Computed values

InGaZnO4 (indium gallium zinc oxide) (P2/m), complex formed by a F-for-O substitution and the F interstitial, Ga and Zn ordered in rows, charge +2, spin 1, on the O site with 2 Ga and 2 Zn at a mean 1.99 Å, about C1 symmetry, nucleus: In with 6 O at 2.15 to 2.24 Å, 3.08 Å from the atom with the most spin
functional: HSE
remark: the defect's images may have set the spin's place; the isotropic part lacks core polarization
principal ¹¹⁵In hyperfine value (smallest in size): -7.60 MHz
principal ¹¹⁵In hyperfine value (middle in size): -7.94 MHz
principal ¹¹⁵In hyperfine value (largest in size): -8.73 MHz

c-indium sesquioxide, In vacancy defect, charge +2, spin 3/2, on the In site with 6 O at a mean 2.19 Å, about C2 symmetry, nucleus: In with 6 O at 2.13 to 2.20 Å, 2.17 Å from the atom with the most spin, mean of 2 alike
functional: HSE
remark: a lower, rearranged state exists; the state is in doubt; the ground state is unsure; the isotropic part lacks core polarization
principal ¹¹⁵In hyperfine value (smallest in size): -38.8 MHz
principal ¹¹⁵In hyperfine value (middle in size): -39.6 MHz
principal ¹¹⁵In hyperfine value (largest in size): -40.0 MHz